First-principles data

Experimentally, TaSeS (P-3m1) has a band gap of 0 eV (1T, a metal, no gap).
Q: What does r2SCAN+rVV10 give for TaSeS (P3̄m1, #164)?
A: The theoretical energy gap is 0.00 eV.

Q: What does r2SCAN+rVV10 give for Lu₂CBi (P6₃/mmc, #194)?
A: The formation energy is -0.78 eV per atom.

Q: What does anisotropic Eliashberg theory in PBEsol give for BaAg2Zn (R-3m)?
A: The T_c obtained by solving the anisotropic Eliashberg equations is 0.4 K.

Task: estimate the DFT (r2SCAN) result for cesium hydrosulfide (P4/nmm, #129).
Answer: ρ_calc 3.43 g/cm3, energy above the convex hull of competing phases 18 meV atom⁻¹ and cohesive energy E_c 2.91 eV per atom

Task: estimate the DFT (r2SCAN) result for Mg₆SbPN₂ (I4/mmm, #139).
Answer: magnetization M 0.00 μB/atom

Task: estimate the DFT (r2SCAN) result for ScTlO₂ (P6₃/mmc, #194).
Answer: formation energy -2.56 eV per atom

Task: estimate the r2SCAN+rVV10 result for thorium oxytelluride (P4/nmm, #129).
Answer: static k value 26.7

Task: estimate the hybrid DFT (HSE06) result for PtBa₃Te₂ (Immm, #71).
Answer: theoretical direct band gap 2.44 eV